Simulation summary

MoTe2 (2H polytype, P63/mmc) containing 5.4×10²⁰ V atoms per cm³ on 4.17% of its Mo lattice sites, bulk layered crystal, periodic array of neutral dopants, at the undoped r2SCAN+rVV10 lattice, no spin-orbit coupling / r2SCAN on r2SCAN+rVV10 geometries (remark: the same calculation in HSE06 missed its lab check) / optical effective mass m*_opt (undoped host, rigid bands, same hole concentration) 1.25 m_e / unscreened intraband plasma energy ħω_p of the dopant-free host with the Fermi level rigidly shifted to the same hole density 0.774 eV
MoTe2 (2H polytype, P63/mmc) containing 2.6×10²⁰ Nb atoms per cm³ on 2% of its Mo lattice sites, bulk layered crystal, periodic array of neutral dopants, at the undoped r2SCAN+rVV10 lattice, no spin-orbit coupling / LAK on r2SCAN+rVV10 geometries (remark: the same calculation in HSE06 missed its lab check; the sampled k-points may miss some valleys) / hole effective mass from the plasma frequency (undoped host in jellium, same p) 1.14 m_e / bare plasma frequency ω_p of the pristine host at equal hole density in a uniform neutralising background 0.561 eV
Zr-doped 2H-MoS2 (P63/mmc, 12.5% of Mo sites substituted, 2.3×10²¹ cm⁻³), bulk layered crystal, periodic array of neutral dopants, at the undoped r2SCAN+rVV10 lattice, no spin-orbit coupling / TASK on r2SCAN+rVV10 geometries (remark: the same calculation in HSE06 missed its lab check) / optical effective mass m*_opt (undoped host, rigid bands, same hole concentration) 1.06 m_e / unscreened intraband plasma energy ħω_p of the dopant-free host with the Fermi level rigidly shifted to the same hole density 2.45 eV
AlP:Si (F-43m, [Si] = 1.5×10²¹ cm⁻³, 6.25% of the Al sublattice), periodic array of neutral dopants, at the undoped r2SCAN lattice, no spin-orbit coupling / DFT (r2SCAN) (remark: the same calculation in HSE06 missed its lab check) / m*_e,opt of the undoped host in the RBA at matched carrier density 0.458 m_e / unscreened free-carrier plasma energy from rigid filling of the undoped host's conduction bands to the same electron concentration 2.14 eV
F-43m AlP containing 3.8×10²⁰ cm⁻³ of Zn_Al defects (1.56% of Al sites), periodic array of neutral dopants, at the undoped r2SCAN lattice, no spin-orbit coupling / TASK on r2SCAN geometries (remark: the same calculation in HSE06 missed its lab check) / optical effective mass m*_opt (undoped host, rigid bands, same hole concentration) 0.618 m_e / unscreened intraband plasma energy ħω_p of the dopant-free host with the Fermi level rigidly shifted to the same hole density 0.921 eV
F-43m AlAs containing 3.4×10²⁰ cm⁻³ of C_As defects (1.56% of As sites), periodic array of neutral dopants, at the undoped r2SCAN lattice, no spin-orbit coupling / TASK on r2SCAN geometries (remark: the same calculation in HSE06 missed its lab check) / optical effective mass m*_opt (undoped host, rigid bands, same hole concentration) 0.539 m_e / unscreened intraband plasma energy ħω_p of the dopant-free host with the Fermi level rigidly shifted to the same hole density 0.934 eV